monoclinic TiSnSSe3 (space group Pm), two-dimensional structure, 2 layers; LDA (VWN); computed Eg: 0.00 eV
tetragonal HfTiN2 (space group P4/mmm), Hf-site Mo, 1 in 8; GGA-PBEsol; lattice constant a: 3.084 angstrom; cell parameter along the c axis: 4.350 angstrom; average distance from the impurity site to the 6 nearest atoms: 2.189 angstrom; relative variation of the volume per atom: -0.993 %
orthorhombic Ba2SrTi3O9 (space group Amm2), neutral Ti-site vacancy (site 1 of 3), 30-atom cell; GGA-PBEsol; total spin moment ms of the cell: 3.998 μ_B; largest on-site spin moment: 0.370 μ_B
triclinic HfTi2VO8 (space group P-1); r²SCAN (remark: doubtful: it includes the strain energy of another functional's geometry); formation energy from the elements: -3.26 eV atom⁻¹
trigonal Ga2AlAsSb2 (space group P3m1); PET-OMat-S (machine-learned potential); B0: 49 GPa
rock-salt PbSe(110) slab, 8.8 Å film; WC; E_vac − E_VBM: 4.62 eV
rhombohedral In2NP (space group R3m); GGA-PBEsol; volume: 20.1 Å³/atom
orthorhombic PtSi(001) slab (space group Pnma), 12.0 Å film; GGA-PBEsol (remark: doubtful: it includes the strain energy of another functional's geometry); specific surface energy: 1.73 J/m^2